We ran GGA-PBEsol on MgZrPdCu (F-43m) and found that its resistivity at 300 K is 34.1 μΩ cm.